{"formula": "ScRhNiIn", "sg": "F4̄3m", "xc": "PET-OMat-S (machine-learned potential)", "bulk modulus [GPa]": 131}